| Compound | Symmetry | Functional | Lowest optical phonon at the zone centre (negative if imaginary) [cm⁻¹] |
|---|---|---|---|
| Sn2Ge3SiN8 | Pm | PET-MAD-S 1.6 (machine-learned potential) | 70.58 |